F-43m AlAs(100) on Pnma Sr2Ge(001)
functional: r2SCAN+rVV10 with HSE06 band edges
valence band offset E<sub>v</sub>(film) − E<sub>v</sub>(substrate): -1.15 eV
conduction band offset E<sub>c</sub>(film) − E<sub>c</sub>(substrate): 0.0442 eV

platinum diselenide monolayer contacted by bismuth (0001)
functional: r2SCAN+rVV10 with HSE06 band edges
remark: this method failed a lab check: a barrier's change between two contacts, against spectra
Schottky barrier to the conduction band: 0.401 eV
Schottky barrier to the valence band: 1.34 eV

zirconium diboride (0001) (P6/mmm)/aluminum nitride (11-20) (P6<sub>3</sub>mc) stack, lattice match 4
functional: r2SCAN+rVV10
shortest nearest-neighbour distance across the interface: 2.32 angstrom
interfacial dipole energy: 1.13 eV

Al<sub>2</sub>Ni<sub>2</sub>ScTa (Cmc2<sub>1</sub>, orthorhombic)
functional: r2SCAN meta-GGA
modulus of rigidity (G): 84 GPa
elastic modulus (E): 213 GPa

Im-3m Mo(100) on R-3c Al2O3(01-12)
functional: r2SCAN+rVV10
shortest nearest-neighbour distance across the interface: 2.19 angstrom
interfacial dipole energy: 0.593 eV

silicon (111) (Fd-3m)/bismuth silicon oxide (110) (I23) stack
functional: r2SCAN+rVV10
shortest nearest-neighbour distance across the interface: 1.65 angstrom

P63mc BeO(10-10) on I4/mmm Sr4As2O(110)
functional: r2SCAN+rVV10
W<sub>sep</sub>: 0.821 J/m²
shortest nearest-neighbour distance across the interface: 2.37 angstrom
interfacial dipole energy: 1.40 eV

interface of AlGaN (Al content 62.5%) with InAlN (In content 12.5%) on AlN(0001)
functional: HSE06 + SOC
conduction band offset E<sub>c</sub>(second layer) − E<sub>c</sub>(first layer): -0.179 eV
computed bandgap of the first layer: 4.69 eV
computed bandgap of the second layer: 4.46 eV

iridium (001) in contact with zirconia (110) (polar orthorhombic hafnia type)
functional: r2SCAN+rVV10
interlayer distance at the interface: 2.06 angstrom

interface of In<sub>0.0625</sub>Ga<sub>0.9375</sub>As<sub>0.5625</sub>Sb<sub>0.4375</sub> with In<sub>0.1875</sub>Al<sub>0.75</sub>Ga<sub>0.0625</sub>As<sub>0.6875</sub>Sb<sub>0.3125</sub> on InP(001)
functional: HSE06 + SOC
conduction band offset E<sub>c</sub>(second layer) − E<sub>c</sub>(first layer): 0.560 eV
valence band offset E<sub>v</sub>(first layer) − E<sub>v</sub>(second layer): 0.406 eV
computed bandgap of the first layer: 0.648 eV
computed bandgap of the second layer: 1.61 eV

interface of InGaAs (In content 18.75%) with AlAsP (P content 75%) on GaAs(001)
functional: HSE06 + SOC
conduction band offset E<sub>c</sub>(second layer) − E<sub>c</sub>(first layer): -0.0560 eV
valence band offset E<sub>v</sub>(first layer) − E<sub>v</sub>(second layer): 0.891 eV
computed bandgap of the first layer: 1.03 eV
computed bandgap of the second layer: 1.87 eV

strontium titanate (100) (Pm-3m)/germanium (110) (Fd-3m) stack, lattice match 3
functional: r2SCAN+rVV10
W<sub>sep</sub>: 0.592 J/m²
shortest nearest-neighbour distance across the interface: 1.93 angstrom
interfacial dipole energy: -0.660 eV

antimony on a Cd<sub>2</sub>SeTe (001) substrate
functional: r2SCAN meta-GGA
interface energy: 0.661 J/m²

rubidium fluoride (100) (Fm-3m)/cobalt sulfarsenide (010) (Pca2<sub>1</sub>) stack
functional: r2SCAN+rVV10
W<sub>sep</sub>: 0.240 J/m²
shortest nearest-neighbour distance across the interface: 3.44 angstrom
interfacial dipole energy: -0.309 eV

indium phosphide (111)A (F-43m)/bismuth selenide (0001) (R-3m) stack, lattice match 2
functional: r2SCAN+rVV10
W<sub>sep</sub>: 0.420 J/m²
shortest nearest-neighbour distance across the interface: 2.96 angstrom
interfacial dipole energy: -0.152 eV

TiWC2 (P63/mmc), partner: Ni(001), face: (0 0 1)
functional: a learned potential, on a structure that it relaxed and DFT didn't
interfacial work of adhesion to (001)-oriented nickel, with both relaxation and energies from an ML potential rather than DFT: 3.11 J/m²
MLIP wetting ratio with Ni(001) (MLIP-relaxed structure, no DFT relaxation): 0.58
ML-potential excess energy per unit area of the interface with Ni(001) (relaxed with the same potential only, not with DFT): 3.87 J/m²